Computed values

According to HISS, an O vacancy with added H near the interface of amorphous La2O3 on amorphous HfO2 (0.5 Å into the amorphous HfO2 from interface 1) (remark: one site in one model; the passivant doesn't stay bonded at the defect; includes a wider rearrangement of the stack; the same calculation in HSE06 missed its lab check) has a +3/+1 CTL referenced to the VBM of amorphous La2O3 of 3.15 eV.